We ran DFT-r2SCAN on the (10-10) facet of hexagonal Cr2N (film thickness 8.2 Å) and found that its density of states within about 0.2 eV of the Fermi level is 0.756 states/eV per atom. We ran DFT-PBEsol on Y4AuCu2Zn (R-3m) and found that its density of states within about 0.2 eV of the Fermi level is 0.672 states/eV per atom, its shear modulus (Hill average) is 35.68 GPa, its Young's modulus (Hill average) is 93.08 GPa, its elastic constant C11 is 130.4 GPa, its elastic constant C12 is 56.13 GPa and its elastic constant C13 is 53.35 GPa.